Within rev-vdW-DF2, the band of the antisymmetric N-C stretch of CH3 bonded to N (mixed with the rock of CH3 bonded to N; skeletal bend at Si bonded to C, two N and O; the lower in wavenumber of 2 such; one mode per cell) at the reacting site after the step O-H* + SiMe2(NMe2)2 → O-SiMe(NMe2)2* + CH4 on (101)-oriented alpha-cristobalite SiO2 with 4.9 Q3 Si-OH surface sites per nm² (1.6 nm² cell) (remark: the product may have lower forms) is found to have a mean length of the stretching bonds of 1.472 Å.
Within GGA-PBEsol, the band of the Si-H stretch of SiH bonded to three Si (one mode per cell) at the reacting site before the step Cl* + H* → HCl(g) (at the two atoms of one dimer (Si-Cl and Si-H)) on otherwise clean Si(001)-2×1 (2.4 nm² cell) is found to have a mean length of the stretching bonds of 1.504 Å.
Within r²SCAN+rVV10, the band of the C-H stretch of CH3 bonded to N (the 3rd highest in wavenumber of 3 such; one mode per cell) at the reacting site after the step SiMe3(NMe2) → SiMe3* + NMe2* on clean (-111) facet of m-HfO2 (1.3 nm² cell) (remark: the product may have lower forms) is found to have a mean length of the stretching bonds of 1.119 Å and a Cartesian force constant between the bond's two atoms (along the bond) of 23.7 eV/Å².
The band of the N-H stretch of hydrogen-bonded NH bonded to two Si (one mode per cell) at the reacting site after the step N-H* + SiMe3Cl → N-SiMe3* + HCl on (0001) surface of β-Si3N4 bearing 6.0 NH2 and 6.0 NH per square nanometer (1.5 nm² cell) was studied in r²SCAN+rVV10 (remark: the product may have lower forms), where its mean length of the stretching bonds equals 1.026 Å, its Cartesian force constant between the bond's two atoms (along the bond) equals 35.3 eV/Å² and its hydrogen-bond length from H to N equals 1.91 Å.